How well do first-principles methods describe TmCo12B6 (R-3m)?

### Lattice constant a
| source | value | notes |
|---|---|---|
| DFT (PBE) | 9.365 Å | calculated |
| lab | 9.435 Å | SrNi12B6 type, 298 K |

### Lattice constant c
| source | value | notes |
|---|---|---|
| DFT (PBE) | 7.38 Å | calculated |
| lab | 7.417 Å | SrNi12B6 type, 298 K |